| formula | symmetry | system | method | calculated widest gap near the Fermi level [eV] | calculated gap between filled and empty levels [eV] |
|---|---|---|---|---|---|
| SnPtSe$_{4}$ | #164 | neutral vacant Pt site (VPt), 48-atom cell | HISS | 0.425 | 0.425 |